r²SCAN predicts that fluorine at a Σ13 (510)[001] symmetrical tilt grain boundary in body-centered cubic molybdenum (areal solute density 1.32 atoms/nm²) (remark: this method missed its lab check) has a segregation energy at the most stable site, relative to the most stable site in bulk Mo (negative = bound) of -2.95 eV.